Ba2CoAgC (P4/mmm, #123), under 6 GPa
functional: mBEEF
D(E) averaged from about 0.2 eV below to about 0.2 eV above EF: 0.526 states/eV per atom

CaPdRhP2 (I-4m2), on the lattice of CaPdNiP2
functional: DFT-r2SCAN
D(E) averaged from about 0.2 eV below to about 0.2 eV above EF: 0.456 states/eV per atom
unscreened plasma energy averaged over polarisation directions: 4.029 eV
in-plane Drude plasma frequency: 3.068 eV
ωp ∥ c: 5.466 eV
mean ρ0 × λ over crystal directions: 17.37 10⁻¹⁶ Ω m²
ρ0λ within the basal plane: 26.72 10⁻¹⁶ Ω m²